Compound & System & Method & Remark & Result \\
\hline
O3 on hydroxylated rutile SnO2(110) (4.7 terminal OH, 4.7 bridging OH per nm²) & coverage 0.78 per nm², intact & RPBE-D3//r2SCAN+rVV10 & not checked against measurements; depends on the slab's thickness & adsorption energy E_ads (negative = exothermic) -0.18 eV \\
CH3F adsorbate on the (0001) surface of α-quartz SiO2 with a geminal silanol coverage of 9.7 per nm² & coverage 0.70 per nm², intact & ωB97M-V//r2SCAN+rVV10 & the same calculation in r2SCAN+rVV10 missed its lab check & adsorption energy E_ads (negative = exothermic) -0.30 eV \\
F atom adsorbed on the clean Cu(110) surface & coverage 0.93 per nm² & r2SCAN+rVV10 & this method missed its lab check & adsorption energy E_ads (negative = exothermic) -4.37 eV; adsorption energy relative to ½ F2 -3.51 eV \\
AlHMe2 adsorbed on bare Ge(100), with buckled dimers (p(2×2)) & coverage 0.78 per nm², intact & rev-vdW-DF2//r2SCAN+rVV10 & the same calculation in r2SCAN+rVV10 missed its lab check; counts from the monomer, though the vapour can be largely dimers; at best metastable, as a reacted form is lower in r2SCAN+rVV10 & adsorption energy E_ads (negative = exothermic) -0.77 eV \\
HCOOH adsorbed on fluorinated α-Al2O3(0001), with 15.3 bridging F per nm² & coverage 0.73 per nm², intact & RPBE-D3//r2SCAN+rVV10 & not checked against measurements & adsorption energy E_ads (negative = exothermic) -0.24 eV \\
HfCl4 on clean AlN(10-10) & coverage 1.08 per nm², intact & RPA+rSE@PBEsol//r2SCAN+rVV10 & not checked against measurements & adsorption energy E_ads (negative = exothermic) -5.03 eV \\
BH3 adsorbed on the hydroxylated anatase TiO2 (001) surface (4.7 terminal OH nm⁻²) & coverage 0.78 per nm², intact & RPBE-D3//r2SCAN+rVV10 & not checked against measurements; the real surface's reconstruction is left out; counts from the monomer, though the vapour can be largely dimers; at best metastable, as a reacted form is lower in r2SCAN+rVV10 & adsorption energy E_ads (negative = exothermic) -1.08 eV \\
InMe3 adsorbed on a free monolayer of MoS2 & coverage 0.72 per nm², intact & r2SCAN+rVV10 & not checked against measurements & adsorption energy E_ads (negative = exothermic) -0.56 eV \\
Cl/C54-TiSi2(111) (Si-terminated, 17.6 preadsorbed Si/nm²) & 1.36 nm² cell & rev-vdW-DF2 & this method missed its lab check on clean surfaces; the surface itself rearranges; the layer rearranges into a lower form than its reference; the layer has a lower arrangement that the search missed; the search may have missed a lower arrangement of the layer & E_ads (negative if bound) -3.91 eV; change in E_ads with respect to the pristine surface (positive = less strongly bound) -0.62 eV \\
SiMe3(NMe2) adsorbed on GaN(0001), with OH on three in four of the top Ga atoms and H2O on the rest & coverage 0.95 per nm², intact & ωB97M-V//r2SCAN+rVV10 & not checked against measurements; the slab has an unscreened polarization field; the surface is metastable, as it has a lower form; at best metastable, as a reacted form is lower in r2SCAN+rVV10 & adsorption energy E_ads (negative = exothermic) -0.66 eV \\
BCl3 adsorbed on a free monolayer of WSe2 & coverage 0.66 per nm², intact & HSE06-D3//r2SCAN+rVV10 & not checked against measurements & adsorption energy E_ads (negative = exothermic) -0.59 eV \\
MeOH adsorbed on β-Si3N4(0001) with 6.0 NH2 and 6.0 NH per nm² & coverage 0.67 per nm², intact & rev-vdW-DF2//r2SCAN+rVV10 & not checked against measurements & adsorption energy E_ads (negative = exothermic) -0.49 eV \\
SiCl2 adsorbed on hydroxylated monoclinic HfO2(-111), with 2.3 terminal OH and 2.3 bridging OH per nm² & coverage 0.76 per nm², intact & r2SCAN+rVV10 & not checked against measurements; at best metastable, as a reacted form is lower in r2SCAN+rVV10 & adsorption energy E_ads (negative = exothermic) -1.73 eV \\
NH2 adsorbed on the clean α-MoO3(010) surface & coverage 0.77 per nm², intact & RPBE-D3//r2SCAN+rVV10 & not checked against measurements & adsorption energy E_ads (negative = exothermic) -0.76 eV \\
aniline adsorbed on Si(100)-(2×1), with one OH and one H on each dimer, and every OH on the same side of the row & coverage 0.85 per nm², intact & CCSD(T)-corrected RPA+rSE//r2SCAN+rVV10 & not checked against measurements & adsorption energy E_ads (negative = exothermic) -0.75 eV \\
AlMe2Cl adsorbed on bare wurtzite ZnO(10-10) & coverage 0.75 per nm², intact & RPA@PBEsol//r2SCAN+rVV10 & not checked against measurements; counts from the monomer, though the vapour can be largely dimers; at best metastable, as a reacted form is lower in r2SCAN+rVV10 & adsorption energy E_ads (negative = exothermic) -2.58 eV \\
CO2 on clean RuAl(110) & coverage 1.00 per nm², intact & r2SCAN+rVV10 & this method missed its lab check & adsorption energy E_ads (negative = exothermic) -0.80 eV \\
SiMe3(NHSiMe3) adsorbed on Ir(111), with a quarter layer of O in fcc hollows (2×2) & coverage 0.98 per nm², intact & vdW-DF2 & not checked against measurements & adsorption energy E_ads (negative = exothermic) -0.83 eV \\
HCl on the (110) surface of molybdenum precovered with 10.7 oxygen atoms per nm² & 1.12 nm² cell & r2SCAN+rVV10//rev-vdW-DF2 & the same calculation in rev-vdW-DF2 missed its lab check on clean surfaces; an adsorbed state may be short-lived; the layer has a lower arrangement that the search missed & E_ads (negative if bound) -0.57 eV \\
HCl on a (2×2)-O overlayer at hcp hollows on Ru(0001), θ_O = 1/4 ML & coverage 0.99 per nm², intact & rev-vdW-DF2 & not checked against measurements; at best metastable, as a reacted form is lower in r2SCAN+rVV10 & adsorption energy E_ads (negative = exothermic) -0.62 eV \\
SiCl2 adsorbed on Rh(111) & - & optB88-vdW//rev-vdW-DF2 & the same calculation in rev-vdW-DF2 missed its lab check & E_ads (negative if bound) -3.34 eV; formation energy referenced to gas-phase HCl, SiH4 and H2 -3.59 eV \\
HfCp(NMe2)3 adsorbed on Si0.5Ge0.5(100)-(2×1), with one Cl on each dimer atom & coverage 0.82 per nm², intact & rev-vdW-DF2//r2SCAN+rVV10 & not checked against measurements; the gap nearly closes, so it's sensitive to the cell and method; one random arrangement of the alloy & adsorption energy E_ads (negative = exothermic) -0.57 eV \\
NH3 on clean GaP(110) & coverage 0.80 per nm², intact & ωB97M-V//r2SCAN+rVV10 & the same calculation in r2SCAN+rVV10 missed its lab check & adsorption energy E_ads (negative = exothermic) -1.44 eV \\
Zr(NEtMe)4 adsorbed on bare Co(0001) & coverage 0.68 per nm², intact & vdW-DF2 & the same calculation in r2SCAN+rVV10 missed its lab check & adsorption energy E_ads (negative = exothermic) -1.01 eV \\
c-CH2CH2CH2CH2CH2CH2 on TiN(100) with mixed N/Ti termination & - & optB88-vdW//rev-vdW-DF2 & the same calculation in rev-vdW-DF2 missed its lab check & E_ads (negative if bound) -0.61 eV; energy of formation from CH4(g) and H2(g) 3.21 eV \\
HCl adsorbed on bare 4H-SiC(11-20) & coverage 0.93 per nm², intact & RPA+rSE@PBEsol//r2SCAN+rVV10 & not checked against measurements; at best metastable, as a reacted form is lower in r2SCAN+rVV10 & adsorption energy E_ads (negative = exothermic) -0.42 eV \\
SiCl3CH2CHCH2 on Ni-terminated δ-Ni2Si(100), axes b < a < c & - & RPBE//rev-vdW-DF2 & the same calculation in rev-vdW-DF2 missed its lab check & E_ads (negative if bound) -0.40 eV; formation energy w.r.t. CH4(g) + SiH4(g) + HCl(g) + H2(g) 0.73 eV \\
CH3CH2CH2CH3 adsorbed on Si-terminated ZrSi2(021) (axes c < a < b) & - & RPBE//rev-vdW-DF2 & the same calculation in rev-vdW-DF2 missed its lab check & E_ads (negative if bound) 0.19 eV; energy of formation from CH4(g) and H2(g) 2.58 eV \\
Al(N(CH3)2)(C2H5)2 on the Al-terminated Al3Ta(110) surface & - & rev-vdW-DF2 & this method missed its lab check; some starts fell apart, so it may be short-lived & E_ads (negative if bound) -2.10 eV; formation energy ΔEf with respect to solid aluminum and gaseous CH4, NH3 and H2 2.36 eV \\
SiH2I2 adsorbed on Si-terminated hexagonal MoSi2(10-11) & - & RPBE//rev-vdW-DF2 & the same calculation in rev-vdW-DF2 missed its lab check & E_ads (negative if bound) 0.24 eV; formation energy referenced to gas-phase HI, SiH4 and H2 -0.99 eV \\
N2H4 adsorbed on amorphous InGaZnO4 with 6.9 OH per nm² & coverage 0.86 per nm², intact & r2SCAN+rVV10 & not checked against measurements; one small patch, and a learned potential made the glass; the surface is metastable, as it has a lower form & adsorption energy E_ads (negative = exothermic) -1.43 eV \\